## Cr2FeSe4 (C2/m)
r²SCAN results
me*: 11.00 m_e

## C14H12CdN4O5S2 (C2/c)
r2SCAN+rVV10 results
conduction-band effective mass normal to the (001) plane: 9.9 m_e
electron effective mass along the b axis: 19 m_e
electron effective mass me* along the a direction: 24 m_e